initially clean asymmetric-dimer Si(100)-p(2×2) with HBr added to a coverage of 5.1 × 10¹⁴ cm⁻², recoil ejection of Br from the surface, outward normal impulse on an outermost bromine atom bound to 1 surface silicon atom, 1.18 nm² simulation cell at 0 K by r²SCAN+rVV10 on r²SCAN geometries (remark: the same calculation in r2SCAN missed its lab check on differences between elements' cohesive energies) -> frozen-atom removal energy (to take neutral Br far away with every atom frozen) 3.83 eV
(2×1)-reconstructed Si0.5Ge0.5(100) surface with every dimer atom capped by a single H, recoil ejection of GeH from the surface, kick 25° from the outward normal at a random open azimuth to the group GeH as a whole, which has 2 Ge-Ge and 1 Ge-Si bonds to the surface and whose Ge lies 1.45 Å below the highest atom, 1.22 nm² cell at 0 K by r²SCAN (remark: not checked against measurements) -> frozen-atom removal energy (to take neutral GeH far away with every atom frozen) 6.03 eV